Simulation summary

Compound	Case	Functional	Remark	A_iso(¹⁷O) [MHz]	Principal ¹⁷O HFCC (smallest in magnitude) [MHz]	Principal ¹⁷O HFCC (middle in magnitude) [MHz]	¹⁷O hyperfine coupling Azz (largest-magnitude principal value) [MHz]
InGaZnO4 in the amorphous phase	O atom (neighbours Ga at 1.85 Å (which has 4 O), Zn at 1.94 Å (4 O), Zn at 1.98 Å (4 O); 2.39 Å from the defect) at interstitial H (charge 0; as H on metal; nearest metals Zn at 2.0 Å, Ga at 2.3 Å, Ga at 2.5 Å, Zn at 2.6 Å and Zn at 2.7 Å)	HSE06 on r2SCAN geometries	a learned potential made the glass; the structure isn't a minimum in HSE06; this form is never the stable one in HSE06	-21.0	-11.3	-11.8	-39.8